ordered Ge3.5Si1.5C2 in Cm, neutral V_Ge (site 3 of 7), 42-atom cell, from the pure elements; PET-OMAD-S (machine-learned potential); defect formation energy: 2.86 eV
Pb7S5Se2 in P-1, neutral V_Se, 28-atom cell, from the pure elements; r2SCAN+SOC (remark: doubtful: it includes the strain energy of another functional's geometry); defect formation energy: 2.04 eV
SrPbHf2O6 in Imm2, neutral O vacancy (site 1 of 3), 30-atom cell, from the pure elements; DFT (PBEsol); defect formation energy: 6.03 eV
Sn6Ge7Si3 in Pm, neutral Ge vacancy (site 2 of 7), 32-atom cell, from the pure elements; r2SCAN meta-GGA (remark: doubtful); defect formation energy: 1.95 eV